r²SCAN gives a neutral O vacancy (4-fold site) in Hf1 O6 Sn1 Sr2 (space group No. 12) (30-atom host supercell, chemical potentials taken from the elemental phases) an E_form of 5.14 eV.
revPBE predicts that neutral Li at an interstitial site in O5 Sb1 Ta1 (space group No. 38) (28-atom host supercell, chemical potentials taken from the elemental phases) (remark: doubtful: it includes the strain energy of another functional's geometry) has an E_form of -1.88 eV.
GGA-PBE gives a neutral C vacancy (site 2 of 3) in C5 Ti8 (space group No. 166) (titanium-rich, 26 atoms/cell) (remark: doubtful: it includes the strain energy of another functional's geometry) an E_form of -0.27 eV.
PBE+D3(BJ) gives a neutral S vacancy (site 4 of 4) in ordered Ta₀.₇₅Nb₀.₂₅S₂ (space group No. 8) (24-atom host supercell, chemical potentials taken from the elemental phases) an E_form of 2.84 eV.
GGA-PBEsol gives a neutral B vacancy (site 3 of 5) in B5NP4 (space group Cm) (30-atom cell, from the pure elements) an E_form of 1.61 eV.
LDA predicts that a neutral H interstitial in NbMo3S8 (space group P-6m2) (36-atom cell, from the pure elements) (remark: doubtful: it includes the strain energy of another functional's geometry) has an E_form of 1.03 eV.
GGA-PBE predicts that a neutral C vacancy in 3C-SiC (space group F-43m) (54-atom cell, Si-rich) has an E_form of 3.91 eV.
MACE-MPA-0 (machine-learned potential) gives neutral C at an interstitial site in Ni3 Pt1 Si4 (space group No. 6) (32-atom host supercell, chemical potentials taken from the elemental phases) an E_form of 2.36 eV.
GGA-PBEsol predicts that a neutral native Li interstitial in As1 Li3 O4 (space group No. 31) (32-atom host supercell, chemical potentials taken from the elemental phases) has an E_form of 0.98 eV.
GGA-PBEsol predicts that a neutral Mo vacancy in Mg2 Mo1 O6 Ta1 (space group No. 146) (40-atom host supercell, chemical potentials taken from the elemental phases) (remark: not the ground state) has an E_form of 0.08 eV.
GGA-PBEsol gives a neutral Cu interstitial in antifluorite K2Se (space group Fm-3m) (24-atom cell, Se-rich) (remark: doubtful: it includes the strain energy of another functional's geometry) an E_form of 3.28 eV.
PET-OMat-S (machine-learned potential) predicts that a neutral Mo vacancy (site 3 of 3) in Mo3 Nb1 Se8 (space group No. 25) (24-atom host supercell, chemical potentials taken from the elemental phases) (remark: doubtful: it includes the strain energy of another functional's geometry) has an E_form of 4.89 eV.
GGA-PBEsol gives a neutral W vacancy in WRuO4 (space group P-421m) (24-atom cell, from the pure elements) an E_form of 4.50 eV.
revPBE+D3(BJ) predicts that a neutral Au vacancy (4-fold site) in tetragonal CsAuBr₃ (30-atom host supercell, chemical potentials taken from the elemental phases) (remark: doubtful: it includes the strain energy of another functional's geometry) has an E_form of 0.80 eV.
GGA-PBE predicts that a neutral Si vacancy (site 2 of 3) in ordered W₀.₇₅Mo₀.₂₅Si₂ (space group No. 71) (36-atom host supercell, chemical potentials taken from the elemental phases) has an E_form of 2.52 eV.
RPBE gives a neutral O vacancy (4-fold site) in ordered Al₁.₅In₀.₅O₃ (space group No. 146) (40-atom host supercell, chemical potentials taken from the elemental phases) (remark: doubtful: it includes the strain energy of another functional's geometry) an E_form of 4.03 eV.
GGA-PBEsol gives a neutral Co antisite on the Al site in Al1 Co4 Ti1 (space group No. 216) (24-atom host supercell, chemical potentials taken from the elemental phases) (remark: doubtful: the cells may be in different spin or electronic states, so their differences needn't come from the stated change) an E_form of 1.26 eV.
MACE-MPA-0 (machine-learned potential) predicts that a neutral O vacancy (site 2 of 3) in orthorhombic tridymite (SiO₂) (space group No. 20) (oxygen-rich, 36 atoms/cell) has an E_form of 5.49 eV.
GGA-PBE predicts that a neutral As-on-Al antisite in Ga2AlAs2P (space group I-4m2) (30-atom cell, from the pure elements) has an E_form of 2.33 eV.
PET-OMat-S+D3(BJ) (machine-learned potential) gives a neutral Cu interstitial in Ga2AlP3 (space group P3m1) (24-atom cell, from the pure elements) an E_form of 1.52 eV.
GGA-PBE predicts that a neutral N vacancy in B2 N1 P1 (space group No. 160) (28-atom host supercell, chemical potentials taken from the elemental phases) (remark: doubtful: it includes the strain energy of another functional's geometry) has an E_form of 1.96 eV.
LDA gives a neutral native Si interstitial in ordered Zr₀.₅Ti₀.₅Si (space group No. 31) (32-atom host supercell, chemical potentials taken from the elemental phases) (remark: doubtful: it includes the strain energy of another functional's geometry) an E_form of 2.75 eV.
GGA-PBEsol predicts that a neutral Zr vacancy in ordered Hf₀.₅Zr₀.₅O₂ (space group No. 115) (24-atom host supercell, chemical potentials taken from the elemental phases) (remark: doubtful: it includes the strain energy of another functional's geometry) has an E_form of 16.68 eV.
GGA-PBEsol gives a neutral Nb antisite on the Ta site (site 3 of 3) in ordered Ta₁.₅Nb₀.₅O₅ (space group No. 6) (28-atom host supercell, chemical potentials taken from the elemental phases) an E_form of 0.55 eV.